Computed values

formula	symmetry	system	functional	remark	result
Mo-substituted ZrO₂ in the antipolar orthorhombic Pbca structure with 6.25% dopant and 3.12% compensating vacancies, both on the cation sublattice	-	stress-free, one quasi-random Zr29Mo2O64 cell	r2SCAN+rVV10	-	effective coordination number of Mo 5.7; mean bond length of Mo 1.950 Å; effective coordination number of Zr 6.7; mean bond length of Zr 2.144 Å; effective coordination number of O 3.2; mean bond length of O 2.121 Å
antipolar o-Hf₀.₅Zr₀.₅O₂ (Pbca) with 6.25% of cation sites occupied by Lu and 6.25% by Ta	-	stress-free, one quasi-random Hf14Zr14Lu2Ta2O64 cell	DFT-LDA	not checked against measurements	shortest edge of the pseudocubic cell 4.969 Å; middle edge of the pseudocubic cell 5.019 Å; longest edge of the pseudocubic cell 5.192 Å
interstitial H in amorphous InGaZnO4	-	168-atom sample no. 3	r²SCAN	a learned potential made the glass; the activation energy is too high, to judge by measurements	long-range migration barrier from the deepest site (charge +1) 1.48 eV
H-passivated Si(100)-2×1 surface made up of H–Si–Si–H dimers	-	band of the Si-H stretch of SiH bonded to three Si (one mode per cell) at the reacting site after the step Si-H* + HfCp(NMe2)3 → Si-Hf(C5H5)(NMe2)2* + HNMe2, 1.2 nm² cell	r2SCAN+rVV10	not checked against measurements; this method's intensities are noisy on Si and Ge, and weak ones by twofold or more; the product may have lower forms	infrared intensity (per cell, field normal to the surface) 15 km/mol
H-covered GaP(001)-2×2	-	reaction GaCH3(g) + H* → GaH(CH3)* (insertion in a surface bond) at a surface P atom, one H on each dimer, 1.18 nm² cell	rev-vdW-DF2//r2SCAN+rVV10	not checked against measurements	activation barrier (from the adsorbed state) 0.54 eV; transition-state energy (relative to the separated reactants) -0.20 eV; reverse barrier 1.24 eV
gas-phase dissociative electron attachment e⁻ + Al(tBu)Cl2 → AlCl2⁻ + tBu	-	-	B2GP-PLYP-D3(BJ)//ωB97X-D3(BJ)	not checked against measurements	thermochemical threshold energy at 0 K 0.73 eV
molecular O₂ trapped interstitially in an amorphous In/Ga/Zn oxide, In:Ga:Zn = 1:3:6	-	at a site beside a void where it rests at charge 0 as a triplet O2 molecule, with O bonded to no metal, and O bonded to no metal	HSE06 (relaxed in HSE06)	a learned potential made the glass; not checked against measurements, and a related check on crystals missed; one site in one model	effective correlation energy U -0.39 eV
amorphous In-Ga-Zn-O (In:Ga:Zn = 3:1:2)	-	In atom (bonded to 5 O; 3.79 Å from the defect) at an O vacancy (charge 0; the missing O was bonded to 3 In; nearest metals In at 1.3 Å, In at 1.9 Å, In at 2.6 Å, In at 3.6 Å and Zn at 3.8 Å)	r²SCAN	such values missed their lab check, which had only other elements; a learned potential made the glass	quadrupole coupling C_Q of ¹¹⁵In 174 MHz; field-gradient asymmetry η 0.68
polar o-Hf₀.₅Zr₀.₅O₂ with 6.25% of the cations replaced by Lu and 1.56% of the O sites left vacant as compensation	-	(111) film at 0% biaxial strain, one quasi-random Hf15Zr15Lu2O63 cell, single domain, axis 1 the long one and 3 along the polarization as counted from fluorite	r2SCAN+rVV10	not checked against measurements	piezoelectric constant d33,f of a clamped film (along its normal) -1.73 pm/V
decomposition of chemisorbed or physisorbed CH₃CH(CH₂)NC(CH₃)N to surface-bound CH₃C(N)NCH(CH₂)CH₂ and H on Al/Co-terminated CoAl(110)	-	-	rev-vdW-DF2	this method missed its lab check	activation barrier from the adsorbed reactant 1.05 eV
AlAs	-	As vacancy, charge +1, no free-carrier scattering	PBEsol (partly with r2SCAN force constants) + T-matrix and Boltzmann transport	the same calculation in r2SCAN missed its lab check on dopants that give free carriers; the defect's scattering is probably a little low; a lower structure may have been missed; this charge state may not be the stable one; rough, as an atom is too loosely held to be harmonic	threshold defect concentration (lowering the lattice thermal conductivity at 300 K by 10%) 8.7e+17 cm⁻³; threshold defect concentration (lowering the lattice thermal conductivity at 300 K by 50%) 1.8e+19 cm⁻³
polar o-HfO₂ with 3.12% of the cations replaced by Mg and 1.56% of the O sites left vacant as compensation	-	clamped to the polar phase's (111) plane at 0% biaxial strain, in its own lowest orientation, one quasi-random Hf31MgO63 cell	HSE06 on r2SCAN+rVV10 geometries	not checked against measurements	highest filled level relative to the polar Pca21 film's (aligned at the anions) 0.00 eV; lowest empty level relative to the polar Pca21 film's (aligned at the anions) 0.00 eV
pristine Mo(110)	-	reaction MoO2(acac)2 → C10H13MoO6* + H* (by C-H scission; MoO2(acac)2 = bis(acetylacetonato)dioxomolybdenum) at a full inhibitor layer of acetylacetone (enol) (bound by Hacac → C5H7O2* + ½ H2; 3.3 per nm²), less one molecule per cell,, 1.54 nm² cell, gas at 10 Pa	transition-state theory on rev-vdW-DF2//r2SCAN+rVV10	not checked against measurements; the inhibitors move aside, over an unknown barrier; with estimated vibrations	Arrhenius activation energy of the reaction from the adsorbed state (250 °C) 0.65 eV; log10 of the rate constant of the reaction from the adsorbed state in s⁻¹ (250 °C) 6.8; log10 of the reverse rate constant in s⁻¹ (250 °C) 6.7; log10 of the reaction probability per collision (250 °C) 0.0
model native oxide of W: a-WO₃, 4.1 OH nm⁻²	-	reaction [C5H13O2Si]* + Ru(tmm)(CO)3 → [C5H13O2Si]Ru(tmm)(CO)2* + CO (Ru(tmm)(CO)3 = tricarbonyl(trimethylenemethane)ruthenium) at a full inhibitor layer of trimethoxy(propyl)silane (bound by Si(nPr)(OMe)3 + H* → SiC5H13O2* + CH4O; 2.0 per nm²), less one molecule per cell,, 1.46 nm² cell	optB88-vdW//r2SCAN+rVV10	not checked against measurements; one patch of a glass that a learned potential made	reaction energy (from the separated reactants to the adsorbed products) 0.51 eV; reaction energy (from the separated reactants to the separated products) 0.82 eV
the reaction Ir(CH2CHCH2)2(CH2CHCH)* → Ir(CH2CHCH2)2* + CH2CHCH* on Al/Ir-terminated IrAl(110)	-	-	rev-vdW-DF2	-	Ir-C distance in the transition state (breaking bond) 2.82 Å; magnitude of the transition state's imaginary frequency (rigid slab) 79 cm-1; net Bader charge on the adsorbate in the transition state -1.50 e; zero-point correction to the forward barrier -0.05 eV
TaN (112̄0)	P6̄m2	WC-type structure, 16.1 Å slab, with a stepped cut in a cell of 2.88 × 10.17 Å, on one of the slab's two faces, for the N atom 0.18 Å below the outermost atom	r²SCAN	r2SCAN probably overstates the clean faces' magnetism	Bader charge -1.60 e; shortest N-Ta distance 2.06 Å
ligand dissociation AlH(acac)* → acac* + AlH* on the (0001) facet of Co	-	acac: acetylacetonate	optB88-vdW//rev-vdW-DF2	this method puts whole depositions too far uphill	reaction energy (each species adsorbed separately) 1.44 eV
aminated (001) monoclinic HfO₂ covered by 3.8 bridging NH₂ and 3.8 bridging OH per square nanometre	-	etch step *Hf + *NH2 + HF(g) + NH3(g) → *Hf-F + NH3(g) + NH3(g) (HF turning NH2 into NH3, with NH3 as the proton's relay), 1.06 nm² cell	ωB97M-V//r2SCAN+rVV10	not checked against measurements; the surface is metastable, as it has a lower form	co-adsorption energy of both molecules before reaction (negative if bound) -1.28 eV; reaction energy (from the separated reactants to the separated products) -0.22 eV; reaction energy (from the separated reactants to the separated products, at the best site found) -1.06 eV; reaction energy (from the separated reactants to the adsorbed products, before desorption) -1.92 eV
a-Si₃N₄ slab terminated by NH₂ (4.3 nm⁻²) and NH (4.3 nm⁻²)	-	reaction N-H* + Ru(tmm)(CO)3 → N-Ru(CO)3(tmm·H)* (Ru(tmm)(CO)3 = tricarbonyl(trimethylenemethane)ruthenium) at a full inhibitor layer of CF3COOH (bound by CF3COOH + NH2* → C2O2F3* + NH3; 3.4 per nm²), 1.16 nm² cell	rev-vdW-DF2//r2SCAN+rVV10	not checked against measurements; its edge-sharing tetrahedra may be unusually reactive; one patch of a glass that a learned potential made; the slab has a lower form	reaction energy (from the separated reactants to the adsorbed products) 1.00 eV
MoSi₂	-	[11̄1] step on the (110) surface, C11b structure, unreconstructed, one layer high, from the vicinal (3 2 -1) surface with terraces 9.8 Å wide, third lowest-energy edge termination in PBEsol at midway chemical potentials, whose least coordinated atom is Mo with 5 neighbours, with 1 fewer Si atom per period than the crystal and its terraces would have	RPBE on rescaled PBEsol geometries	the same calculation in r2SCAN+rVV10 missed its lab check	step formation energy per period (chemical potentials midway between the pure elements' limits) 1332 meV; step formation energy per length (chemical potentials midway between the pure elements' limits) 292.0 meV/Å; step formation energy per period (Mo-rich, at pure Mo's chemical potential) 982 meV; step formation energy per period (Si-rich, at pure Si's chemical potential) 1681 meV
gas-phase reaction TiBr(NMe2)3 → TiBr(NMe2)2 + NMe2	-	-	a collision-limit estimate on r2SCAN-D4//PBE0-D3(BJ)	not checked against measurements	log10 of an upper bound on the high-pressure rate constant in s⁻¹ (200 °C) -15.6; log10 of an upper bound on the high-pressure rate constant in s⁻¹ (300 °C) -9.3; log10 of an upper bound on the high-pressure rate constant in s⁻¹ (400 °C) -4.9
amorphous In-Ga-Zn-O (In:Ga:Zn = 2:1:1)	-	H atom (neighbours Zn at 1.70 Å (which has 4 O), In at 1.82 Å (5 O); nearest O at 2.62 and 2.65 Å) at an O vacancy holding one H (charge +1; as H on metal; the missing O was bonded to 1 In, 1 Ga and 2 Zn; nearest metals In at 1.9 Å, Zn at 2.0 Å, Zn at 2.1 Å, Ga at 2.2 Å and Ga at 3.6 Å)	r²SCAN	such values missed their lab check, which had only other elements; a learned potential made the glass	quadrupole coupling C_Q of ²H 0.084 MHz; field-gradient asymmetry η 0.02
the gas-phase dissociative electron attachment e⁻ + PCl2(OtBu) → PCl(OtBu)⁻ + Cl	-	-	ωB97M-V//ωB97X-D3(BJ)	not checked against measurements	thermochemical threshold energy at 0 K 2.42 eV
anatase (TiO₂)	-	interstitial C atom	DD-RSH-CAM	a lower state may be missing; not converged with the cell's size; this method missed its lab check on levels	zero phonon line (hole capture at charge +3) 3.80 eV; relaxation energy (hole capture at charge +3) 1.10 eV; mean phonon energy (hole capture at charge +3) 89 meV; lower bound on the Huang Rhys factor (hole capture at charge +3) 12.3; classical barrier to nonradiative capture (hole capture at charge +3) 1.65 eV; emission peak if radiative (hole capture at charge +3) 2.70 eV
GaN (space group P63mc) doped with 2.7×10²¹ cm⁻³ Si (6.25% of the N sublattice)	-	periodic array of neutral dopants, at the undoped r2SCAN lattice, no spin-orbit coupling	HSE06 on r2SCAN geometries	not checked against measurements; the valence band edge is ill-defined	computed mean energy of the lowest majority-spin impurity band in the gap (above the valence band edge) 0.090 eV; computed bottom of the lowest majority-spin impurity band in the gap (above the valence band edge) -0.24 eV; computed top of the lowest majority-spin impurity band in the gap (above the valence band edge) 0.70 eV; filling of the lowest majority-spin impurity band in the gap 100 %; share on Si of the lowest majority-spin impurity band in the gap 23 %; share on Si's neighbors of the lowest majority-spin impurity band in the gap 35 %
pristine Mo(110) against a β-Si₃N₄(0001) surface carrying 6.0 OH and 6.0 NH groups per nm²	-	initial uptake of MoCl5 after the inhibitor (dimethylamino)trimethylsilane (100 Pa; a layer with a one-molecule gap in each cell wherever it stays), precursor at 10 Pa	transition-state theory on rev-vdW-DF2//r2SCAN+rVV10 (no better than guessing on published processes)	this method missed its lab check on sticking probabilities; first steps on ideal surfaces, not a film's selectivity; the slab has a lower form; this approach missed its lab check on selectivity; uptake on Mo(110) may be too high; uptake on hydroxylated Si3N4 is rough	log10 of the uptake rate on Mo(110) over that on hydroxylated Si3N4 (250 °C) 4.0; log10 of the uptake rate on Mo(110) over that on hydroxylated Si3N4 (400 °C) 4.1; log10 of the uptake rate on Mo(110) over that on hydroxylated Si3N4 (550 °C) 4.1
GaN(0001) with its top Ga layer fully capped by NH₂ and NH₃ in a 3:1 ratio	-	-	PBEsol ΔSCF on r2SCAN+rVV10 geometries	its lab check passed, but had no case like this; the slab has an unscreened polarization field; its calibration, in a metal, may not carry over	core-level Ga 2p3/2 binding energy (interior line, about 6 Å deep, from the vacuum level, calibrated to one measured line) 1120.78 eV
AlSb	F4̄3m	perfect dislocation of pure screw character, Burgers vector 1/2⟨110⟩, line along ⟨110⟩, core structure: shuffle set, in the middle of a six-membered ring, dipole array with cores 21 Å apart	r²SCAN	not checked against measurements	smallest bond angle (at the core) 90 degrees; largest bond angle (at the core) 131 degrees; lowest change in an atom's Voronoi volume from the bulk (at the core) -2.3 %; highest change in an atom's Voronoi volume from the bulk (at the core) 1.0 %
HfZrO4	Pc	Ag on Hf's site, an ordered alloy, in its lowest form at each charge	r²SCAN	not checked against measurements	transition level above valence band (-2/-3) 2.23 eV; pressure coefficient of the transition level's height above the valence band (-2/-3) 40 meV/GPa; pressure coefficient of the transition level's depth below the conduction band (-2/-3) -27 meV/GPa
a Si dangling bond (backed by two O and one Si) near the interface of SiO2 on Si(110)	-	1.4 Å into the amorphous SiO2 from interface 1, total charge 0, reaction: Si-H + HF → Si-F + H2	HSE06 + transition-state theory with a kT/h prefactor	one path at one site in one model; not checked against measurements	log10 of the zero-point-corrected forward rate per second (at 125 °C) -5.0; log10 of the zero-point-corrected forward rate per second (at 400 °C) 2.6
NH₃(ads) on clean Pd(111)	-	coverage 0.95 per nm², intact	vdW-DF2	the same calculation in r2SCAN+rVV10 missed its lab check	adsorption energy (negative if bound) -0.75 eV
solid Sn(C6H12NS2)2(C4H9)2 (C6H12NS2 has SMILES CCCCN(C)C(=S)[S-], C4H9 has SMILES [CH2-]CCC)	-	molecular crystal, space group C2/c, 2 formula units per primitive cell	r2SCAN-D4//rev-vdW-DF2	the same calculation in rev-vdW-DF2 missed its lab check on differences between like compounds; melting and decomposition are ignored; this method overstates metal-organics' vapor pressures, on average over tenfold	log10 of the vapor pressure in Pa (25 °C) -8.0; log10 of the vapor pressure in Pa (225 °C) 3.5; log10 of the vapor pressure in Pa (275 °C) 5.1; log10 of the vapor pressure in Pa (325 °C) 6.4; sublimation temperature at a vapor pressure of 1 Torr 460 K